Simulation summary

PET-OMat-S+D3(BJ) (machine-learned potential) predicts that Sc₄InN₅ (space group Immm) (under biaxial strain of +0.75% in the (100) plane) has a strain energy of 1.686 meV/atom and a mean in-plane stress (negative in compression) of 3.162 GPa. PET-OMat-S (machine-learned potential) gives AgCuCoSn (space group Pmm2) a formation energy of 0.10 eV per atom.